compound	symmetry	case	functional	remark	result
clean W-terminated WC(0001) surface with an adsorbed Sb_2 cluster	-	lowest form found, unreacted with the surface	RPBE	the same calculation in r2SCAN+rVV10 missed its lab check	E$_b$/n relative to isolated adatoms (positive = attractive) -0.03 eV; single-atom removal energy, referenced to an isolated adatom on the surface -0.05 eV; cluster binding energy per atom with respect to atoms in vacuum (> 0 if bound) 3.82 eV
SiF$_4$ adsorbate on the clean (110) surface of tantalum	-	coverage 0.81 per nm², intact	r²SCAN+rVV10	at best metastable, as a reacted form is lower in r2SCAN+rVV10	surface deformation energy 0.27 eV; E$_{def}$(adsorbate) 4.04 eV; interaction energy between the deformed adsorbate and the deformed surface -5.29 eV; nonlocal correlation contribution to the adsorption energy (dispersion) -0.33 eV; zero-point energy change upon adsorption (ΔZPE) -0.03 eV; top harmonic vibrational wavenumber of the adsorbate 920 cm-1
fluorine-on-oxygen substitutional defect in Ga$_2$O$_3$ (amorphous)	-	mean over sites	HISS + transition-state theory with r²SCAN prefactors	a learned potential made the glass; not checked against measurements; a lower hop is often missed; one hop doesn't show how mobile it is	decimal logarithm of the per-second rate for F hopping to another site over the lowest barrier, charge +1, at 100 °C -7.0; decimal logarithm of the per-second rate for F hopping to another site over the lowest barrier, charge +1, at 250 °C -1.4; decimal logarithm of the per-second rate for F hopping to another site over the lowest barrier, charge +1, at 400 °C 1.7
amorphous In-Ga-Zn-O (In:Ga:Zn = 1:3:2)	-	O atom (bonded to 1 In and 2 Ga; 2.57 Å from the defect) at an O vacancy (charge +2; the missing O was bonded to 2 In, 1 Ga and 1 Zn; nearest metals Zn at 2.2 Å, In at 2.3 Å, In at 2.3 Å, Ga at 2.9 Å and Ga at 3.2 Å)	r2SCAN	not checked against measurements; a learned potential made the glass; without the cell's charged background, about 0.2 eV higher per unit of positive charge; with the core hole its sign may differ	initial-state O 1s binding energy relative to the average for oxygen in the defect-free film 0.77 eV; O 1s binding energy shift in the initial-state approximation, relative to the same atom without the defect 0.56 eV
amorphous In-Ga-Zn-O (In:Ga:Zn = 2:3:1)	-	Ga atom (bonded to 4 O at 1.80 to 1.90 Å), defect-free, quenched sample 6	r2SCAN	such values missed their lab check; a learned potential made the glass	⁷¹Ga C_Q 27.7 MHz; η$_Q$ 0.40
alpha-quartz silica	P3$_2$21	Ga$_{\mathrm{Si}}$-K$_{\mathrm{i}}$ complex, charge 0, atom: Ga with 4 O at 1.77 to 1.85 Å, part of the defect	r2SCAN	-	QTAIM atomic charge of Ga in the ground state 2.01 e
bare (-111) surface of monoclinic HfO$_2$	-	Cl atom (bonded to Ta, and to Hf of the surface; one of 2 alike) of intact adsorbed TaCl5, coverage 0.76 per nm²	HSE06 ΔSCF on r²SCAN+rVV10 geometries	not checked against measurements	Cl 2p3/2 core-level shift vs. the mean of the 5 Cl atoms bonded to Ta in gas-phase TaCl$_5$ -1.99 eV
InGaZnO$_4$ (amorphous, initially bare) after HCl adsorption to a surface coverage of 6.0 per square nanometer	-	1.16 nm² cell	r²SCAN+rVV10	a rebuilt layer, which a real surface needn't reach; from a provisional projection; one patch of a glass that a learned potential made	mean ICOHP of the intact Ga–O back bonds after modification, for surface Ga bonded to 1 added Cl -6.13 eV